Calculated properties

formula	case	theory	remark	result
surface reaction Ru(acac)3(ads) → Ru(acac)2(ads) + acac(ads) on Ru(0001) at an initial H coverage of 7.5 nm⁻²	1.59 nm² cell, acac: acetylacetonate	RPBE//rev-vdW-DF2	DFT didn't follow the whole path; the reactant is unbound in this method, so this means little	E_a from the adsorbed reactant 0.22 eV
the reaction cyclo[CCCHCH(O)CHCH]* → cyclo[CCCCHCH(O)CH]* + H* on Mo(110)	-	r²SCAN+rVV10//rev-vdW-DF2	the same calculation in rev-vdW-DF2 missed its lab check	E_a from the adsorbed reactant 1.35 eV
BH2N(C(CH3)(NCH3))(CH3)* → Me-amd* + BH2* on the Rh(111) surface	Me-amd: N,N'-dimethylacetamidinate	rev-vdW-DF2	this method missed its lab check	E_a from the adsorbed reactant 0.81 eV; E_TS relative to the gas-phase reactant -2.01 eV